monoclinic Y6Te2S(10-3) surface in P21/c by r²SCAN → surface energy 0.89 J/m2
orthorhombic Ni2SrP2(102) surface in Immm, spin-unpolarized by r²SCAN → surface energy 0.88 J/m2
AgCuInGaTe4 in I-4, (110) surface by r²SCAN+rVV10 → surface energy 0.44 J/m2
Li2Ca2Ta3O10 in I4/mmm, (001) surface by r²SCAN → surface energy 0.90 J/m2